DFT results

Q: What does PET-MAD-S 1.6+D3(BJ) (machine-learned potential) give for BiNaCs$_{2}$Br$_{6}$ (Fm$\bar{3}$m, no. 225)?
A: The bulk modulus is 18 GPa.

Task: estimate the rev-vdW-DF2 result for titanium diselenide (P6$_{3}$/mmc, no. 194).
Answer: bulk modulus 40 GPa

Task: estimate the DFT-PBEsol result for Pb$_{5}$GeSe$_{3}$S$_{3}$ (P4/mmm, no. 123).
Answer: bulk modulus 57 GPa

Task: estimate the PET-OMAD-S (machine-learned potential) result for Pd$_{2}$NbZrSi$_{4}$ (Pm, no. 6).
Answer: bulk modulus 152 GPa

Q: What does DFT-PBEsol give for ZnPd (Pmmn, no. 59)?
A: The bulk modulus is 150 GPa.

Q: What does GFN1-xTB (tight binding) give for InB$_{3}$N$_{4}$ (Cm, no. 8) (remark: doubtful: it relaxed to a cell whose proportions differ from the given one's by over 8%)?
A: The bulk modulus is 86 GPa.

Task: estimate the PET-MAD-S 1.6 (machine-learned potential) result for Au$_{4}$NbMg$_{3}$ (P4/mmm, no. 123).
Answer: bulk modulus 94 GPa

Q: What does PET-OMat-S (machine-learned potential) give for Al$_{2}$In$_{2}$AsSb$_{3}$ (Fmm2, no. 42)?
A: The bulk modulus is 46 GPa.